Calculated properties

According to PBE+D3(BJ), MoReS4 (C2/m) (+2% uniaxial strain along [001], other dimensions held) has a density of electronic states g(E) within roughly 0.4 eV on either side of the Fermi level of 0.416 states/eV per atom, a strain energy of 3.084 meV atom⁻¹ and a σ (uniaxial, tension positive) of 2.976 GPa.
At the r2SCAN level, Ti4GeSi7 (C2, monoclinic) (+2% uniaxial strain along [001]) shows a longest Si bond length in the first coordination shell of 3.261 angstrom and an average transverse strain of -0.250 %.
According to PBE, SnGeO4 (I-4m2) has a minimum optical phonon frequency ω_min at the Γ point (imaginary modes negative) of 128.7 1/cm.
At the PBEsol level, TaMo2B6 (P6/mmm, hexagonal) (+3% shear strain between [11-20] and [1-100]) shows a nearest-neighbor distance averaged over all atoms of 1.954 angstrom, a shortest B–neighbor distance in the first coordination shell of 1.742 angstrom and a longest B bond length in the first coordination shell of 1.789 angstrom.
According to PBE, WGeSi (I4mm, tetragonal) has a mean atomic volume of 15 A^3/atom.
According to PW91, Zn3SSeTe (P3m1) has a stiffness matrix element C13 of 33.75 GPa, a stiffness matrix element C33 of 102.3 GPa, a stiffness matrix element C44 of 18.76 GPa, a VRH Poisson's ratio of 0.318, a speed of sound (longitudinal, polycrystalline) of 4.204 km/s and a speed of sound (shear waves, polycrystal) of 2.171 km/s.
At the PBEsol level, Hf2ZrCr2N5 (R3m, rhombohedral) (+1% biaxial strain in the (0001) plane) shows a magnetic moment of 0.5 μ_B/atom.
According to PBE, V9Tc4P (P63/mmc) has a mean atomic volume of 14 A^3/atom.
According to MACE-MPA-0 (machine-learned potential), BiAl3O6 (Cm, monoclinic) has a ΔHf of -2.5 eV atom⁻¹.
At the PBE level, Li3La (Fm-3m, cubic) shows a ΔHf of 0.2 eV atom⁻¹.
At the PBE+U level, LiGd4Sn15 (R-3m, rhombohedral) shows a mean atomic volume of 27 A^3/atom.
According to LDA, Al3PAsSb (Cm, monoclinic) has an electron effective mass m* of 0.33 m_0.
According to CHGNet 0.3.0 (machine-learned potential), a sheet of GaS has a minimum optical phonon frequency ω_min at the Γ point (imaginary modes negative) of 38.66 1/cm.
At the PBEsol level, orthorhombic platinum monosilicide (+2% uniaxial strain along [100]) shows a density of electronic states g(E) within roughly 0.2 eV on either side of the Fermi level of 0.242 states/eV per atom, a strain energy of 3.746 meV atom⁻¹ and a σ (uniaxial, tension positive) of 3.741 GPa.
At the LDA level, Pd2GeSi (Cm, monoclinic) (on the lattice of Ni2GeSi) shows a nearest-neighbor distance averaged over all atoms of 2.321 angstrom and a mean bond length between the Pd site and its 10 nearest neighbours of 2.488 angstrom.
According to PBEsol, a two-dimensional (2D) nanosheet of Ge2SSe has a VBM depth below vacuum of 4.4 eV.
According to SevenNet-0 (machine-learned potential), Hf2SiN4 (R3m, rhombohedral) (remark: doubtful: it relaxed to a cell whose proportions differ from the given one's by over 8%) has a mean atomic volume of 12 A^3/atom.
At the WC level, Pt2CuAl (P4/mmm, tetragonal) (-1.5% uniaxial strain along [110]) shows a density of electronic states g(E) within roughly 0.2 eV on either side of the Fermi level of 0.189 states/eV per atom and a ⟨vF⟩ of 5.782 10⁵ m/s.
Experimentally, unstrained AgO4I (I41/a) has a density of 5.57 g/cm³. According to PBE+D3(BJ), AgO4I (I-42m, tetragonal) (+2.4% biaxial strain in the (001) plane) has a cell parameter a of 5.345 angstrom, a ρ of 4.964 g cm⁻³ and an εzz (z normal to the (001) plane) of -2.949 %.
At the Stillinger-Weber (force field) level, Cd3HgTe4 (Pm, monoclinic) (-1.5% uniaxial strain along [010]) shows a strain energy of 1.261 meV atom⁻¹ and a σ (uniaxial, tension positive) of -0.778 GPa.
According to SevenNet-l3i5 (machine-learned potential), RhCo2 (P-3m1) (-1% biaxial strain in the (0001) plane) has a mean atomic volume of 12 A^3/atom.
At the PET-OMAD-S (machine-learned potential) level, Si5CGe4 (I-4m2) (+2% biaxial strain in the (001) plane) shows a mean atomic volume of 19 A^3/atom.
At the PBEsol level, rutile TiO2 (P42/mnm) (+1% biaxial strain in the (001) plane, other dimensions held) shows a strain energy of 2.590 meV atom⁻¹ and an average in-plane stress (σxx + σyy)/2 (tensile > 0) of 4.431 GPa.
At the r2SCAN level, TlTi5S8 (C2/m, monoclinic) (+1.2% biaxial strain in the (001) plane) shows a cell parameter a of 18.03 angstrom, a b lattice parameter of 3.473 angstrom, a length of lattice vector c of 8.802 angstrom, a ρ of 4.365 g cm⁻³, a nearest-neighbor distance averaged over all atoms of 2.497 angstrom and a shortest S–neighbor distance in the first coordination shell of 2.390 angstrom.
At the PET-OMAD-S+D3(BJ) (machine-learned potential) level, TiPtS4 (P2/m, monoclinic) (remark: without LO-TO splitting) shows a top zone-centre optical mode of 374 1/cm.
At the RPBE level, AuCuSn2 (Pnnm) shows a density of electronic states g(E) within roughly 0.2 eV on either side of the Fermi level of 0.321 states/eV per atom.
In experiments on unstrained SiC (2H, P63mc), the band gap is 3.33 eV (indirect, exciton gap). At the HSE06@PBE level, 2H-SiC (P63mc) (+1.5% biaxial strain in the (0001) plane, other dimensions held) shows a calculated energy gap of 3.3 eV.
At the PBEsol level, Cs5RbBr6 (P-3m1, trigonal) (on the lattice of Cs5RbCl6) shows a calculated direct band gap of 4.611 eV.
At the MACE-MPA-0 (machine-learned potential) level, HfZrTi2N4 (Pmmm, orthorhombic) (+1.6% biaxial strain in the (010) plane) shows a strain energy of 9.307 meV atom⁻¹ and an average in-plane stress (σxx + σyy)/2 (tensile > 0) of 8.237 GPa.
According to rev-vdW-DF2, Pt3CoGeSi3 (Pm) (-1.5% biaxial strain in the (001) plane, other dimensions held) has a calculated energy gap of 0.0 eV.
At the PBEsol level, Ir2PtCoSi4 (Pm) shows a density of electronic states g(E) within roughly 0.2 eV on either side of the Fermi level of 0.248 states/eV per atom.
According to WC, BFN (P4/mmm, tetragonal) (P4/mmm order with 33% unlike pairs) (remark: not the ground state) has a magnetic moment of 0.4 μ_B/atom.